Q: What does r2SCAN give for Ca<sub>2</sub>ZnGe<sub>3</sub> in P6<sub>3</sub>/mmc, No. 194?
A: The ε<sub>1</sub> at 633 nm is 17 and the imaginary dielectric function ε<sub>2</sub>(633 nm) is 20.

Q: What does r2SCAN give for La<sub>2</sub>Ni<sub>3</sub>AgAs<sub>4</sub> in P-4m2, No. 115?
A: The ε<sub>1</sub> at 633 nm is 5.4 and the imaginary dielectric function ε<sub>2</sub>(633 nm) is 16.

Q: What does r2SCAN give for CoNi<sub>4</sub>Zn<sub>5</sub> in P4/mmm, No. 123?
A: The ε<sub>1</sub> at 633 nm is -7.8 and the imaginary dielectric function ε<sub>2</sub>(633 nm) is 15.

Q: What does r2SCAN give for Ti3CTe3 in P21/m?
A: The ε<sub>1</sub> at 633 nm is 4.7 and the imaginary dielectric function ε<sub>2</sub>(633 nm) is 13.

Task: estimate the r2SCAN result for ScNi<sub>2</sub>Zn<sub>4</sub> in I4/mmm, No. 139.
Answer: ε<sub>1</sub> at 633 nm -3.0 and imaginary dielectric function ε<sub>2</sub>(633 nm) 16

Q: What does r2SCAN give for Sr<sub>2</sub>NiZn<sub>2</sub> in C2/m, No. 12?
A: The ε<sub>1</sub> at 633 nm is -7.1 and the imaginary dielectric function ε<sub>2</sub>(633 nm) is 14.

Task: estimate the r2SCAN result for ScHf6Zr in Amm2.
Answer: ε<sub>1</sub> at 633 nm 4.6 and imaginary dielectric function ε<sub>2</sub>(633 nm) 22

Q: What does r2SCAN give for Y<sub>2</sub>Ni<sub>5</sub>C<sub>3</sub> in P4/mbm, No. 127?
A: The ε<sub>1</sub> at 633 nm is -3.0 and the imaginary dielectric function ε<sub>2</sub>(633 nm) is 14.

Task: estimate the r2SCAN result for MgNi<sub>5</sub>Ga<sub>2</sub> in I4/mmm, No. 139.
Answer: ε<sub>1</sub> at 633 nm -5.3 and imaginary dielectric function ε<sub>2</sub>(633 nm) 15

Q: What does r2SCAN give for Mg2Au8Ga in Immm?
A: The ε<sub>1</sub> at 633 nm is -16 and the imaginary dielectric function ε<sub>2</sub>(633 nm) is 14.

Task: estimate the r2SCAN result for MnAg<sub>2</sub>Zn<sub>4</sub> in Cmmm, No. 65.
Answer: ε<sub>1</sub> at 633 nm -10 and imaginary dielectric function ε<sub>2</sub>(633 nm) 22

Task: estimate the r2SCAN result for Sc5Au4Zn in P4/mmm.
Answer: ε<sub>1</sub> at 633 nm -2.5 and imaginary dielectric function ε<sub>2</sub>(633 nm) 7.6

Q: What does r2SCAN give for KInGe in P4/nmm?
A: The ε<sub>1</sub> at 633 nm is 5.5 and the imaginary dielectric function ε<sub>2</sub>(633 nm) is 22.

Q: What does r2SCAN give for La<sub>2</sub>Rh<sub>3</sub>As in R-3m, No. 166?
A: The ε<sub>1</sub> at 633 nm is -2.5 and the imaginary dielectric function ε<sub>2</sub>(633 nm) is 23.

Q: What does r2SCAN give for LaMg2Ag2 in I4/mmm?
A: The ε<sub>1</sub> at 633 nm is -11 and the imaginary dielectric function ε<sub>2</sub>(633 nm) is 12.

Task: estimate the r2SCAN result for Hg2Cd in I4/mmm.
Answer: ε<sub>1</sub> at 633 nm -23 and imaginary dielectric function ε<sub>2</sub>(633 nm) 14

Q: What does r2SCAN+rVV10 give for barium titanium selenide in C222<sub>1</sub>, No. 20?
A: The ε<sub>1</sub> at 633 nm is 9.1 and the imaginary dielectric function ε<sub>2</sub>(633 nm) is 9.6.

Task: estimate the r2SCAN result for Sc2MgAu4Al in R-3m.
Answer: ε<sub>1</sub> at 633 nm -7.7 and imaginary dielectric function ε<sub>2</sub>(633 nm) 8.0

Task: estimate the r2SCAN result for Pd4Pt4Bi in I4/mmm.
Answer: ε<sub>1</sub> at 633 nm -16 and imaginary dielectric function ε<sub>2</sub>(633 nm) 26

Q: What does r2SCAN give for hexagonal Laves phase CaMg<sub>2</sub>?
A: The ε<sub>1</sub> at 633 nm is -14 and the imaginary dielectric function ε<sub>2</sub>(633 nm) is 5.2.

Q: What does r2SCAN give for Ni<sub>2</sub>RuPdAl<sub>4</sub> in R-3m, No. 166?
A: The ε<sub>1</sub> at 633 nm is -6.7 and the imaginary dielectric function ε<sub>2</sub>(633 nm) is 12.

Q: What does r2SCAN give for La3Pd13B2 in P6/mmm?
A: The ε<sub>1</sub> at 633 nm is -0.51 and the imaginary dielectric function ε<sub>2</sub>(633 nm) is 19.

Q: What does r2SCAN give for MgMnPt<sub>2</sub> in P4/mmm, No. 123?
A: The ε<sub>1</sub> at 633 nm is -4.6 and the imaginary dielectric function ε<sub>2</sub>(633 nm) is 16.

Task: estimate the r2SCAN result for V<sub>6</sub>MnGa in Pm-3, No. 200.
Answer: ε<sub>1</sub> at 633 nm -8.0 and imaginary dielectric function ε<sub>2</sub>(633 nm) 30

Task: estimate the r2SCAN result for Sc<sub>4</sub>GeN<sub>2</sub>S in P-6m2, No. 187.
Answer: ε<sub>1</sub> at 633 nm 1.3 and imaginary dielectric function ε<sub>2</sub>(633 nm) 9.2

Q: What does r2SCAN+rVV10 give for Eu<sub>3</sub>InO in Pm-3m, No. 221?
A: The ε<sub>1</sub> at 633 nm is 4.6 and the imaginary dielectric function ε<sub>2</sub>(633 nm) is 13.

Q: What does r2SCAN give for LaCu<sub>4</sub>Zn<sub>2</sub> in I4/mmm, No. 139?
A: The ε<sub>1</sub> at 633 nm is -8.4 and the imaginary dielectric function ε<sub>2</sub>(633 nm) is 21.

Q: What does r2SCAN give for Mg<sub>4</sub>RhZn in I4/mcm, No. 140?
A: The ε<sub>1</sub> at 633 nm is -10 and the imaginary dielectric function ε<sub>2</sub>(633 nm) is 14.

Task: estimate the r2SCAN result for MoFeRh<sub>2</sub> in I4/mmm, No. 139.
Answer: ε<sub>1</sub> at 633 nm 2.7 and imaginary dielectric function ε<sub>2</sub>(633 nm) 41

Q: What does r2SCAN give for Mn<sub>6</sub>GeSi in P4/mmm, No. 123?
A: The ε<sub>1</sub> at 633 nm is 3.2 and the imaginary dielectric function ε<sub>2</sub>(633 nm) is 25.

Task: estimate the r2SCAN+rVV10 result for Sn<sub>2</sub>Se<sub>2</sub>S in Cmc2<sub>1</sub>, No. 36.
Answer: ε<sub>1</sub> at 633 nm 9.1 and imaginary dielectric function ε<sub>2</sub>(633 nm) 6.7

Task: estimate the r2SCAN result for LiCaSnN in I4mm.
Answer: ε<sub>1</sub> at 633 nm -0.25 and imaginary dielectric function ε<sub>2</sub>(633 nm) 2.9